Calculated properties

Formula & Space group & Case & Theory & Remark & Electron effective mass [m_e] \\
\hline
orthorhombic CaZnO2 & No. 59 & - & DFT (PBEsol) & - & 0.31 \\
monoclinic C14H8S2 & No. 14 & under 2 GPa pressure & optB88-vdW & - & 1.84 \\
orthorhombic Lu2S3 & No. 62 & under uniaxial strain of +2% in the [001] direction & r2SCAN meta-GGA & - & 0.44 \\
triclinic C3H6N8 & No. 2 & under 1 GPa pressure & rVV10 & doubtful & 4.28 \\
tetragonal Tl2SeCl4Br2 & No. 139 & -1.5% (001) biaxial strain & DFT-LDA & - & 0.55 \\
rhombohedral Na2LiCu3C6 & No. 155 & using the Na2LiAu3C6 cell parameters & r2SCAN meta-GGA & - & 0.45 \\
monoclinic MgSbTe2I & No. 12 & - & PBEsol+D3 & doubtful & 0.26 \\
CaTeO3 & P21/c & - & DFT (PBEsol) & - & 0.98 \\